DFT results

bare Mo(110) vs. a-SiO2 (4.1 OH/nm²), initial uptake of Mo(CO)6 after the inhibitor pyrrole (100 Pa; a full layer wherever it stays), P_prec = 10 Pa / transition-state theory on rev-vdW-DF2//r2SCAN+rVV10 (no better than guessing on published processes) (remark: this method missed its lab check on sticking probabilities; first steps on ideal surfaces, not a film's selectivity; one patch of a glass that a learned potential made; the slab has a lower form; this approach missed its lab check on selectivity; uptake on Mo(110) may be too low; uptake on SiO2 is rough) / log10(R_Mo(110)/R_SiO2) for uptake at 150 °C: -2.1 / log10(R_Mo(110)/R_SiO2) for uptake at 250 °C: -2.3 / log10(R_Mo(110)/R_SiO2) for uptake at 350 °C: -2.4